{"compound": "K2CuHCl6", "space_group": "P21/c, monoclinic", "method": "r2SCAN+rVV10", "effective electron mass at 13° to the ab-plane normal [m_e]": 1.3, "electron effective mass along a direction 13° from [100] [m_e]": 2.2, "electron mass parallel to the b-axis [m_e]": 2.6}